Computed values

Q: What does hybrid DFT (HSE06) give for ZnSrBaAs2 (Cmc21)?
A: The calculated band gap is 1.14 eV.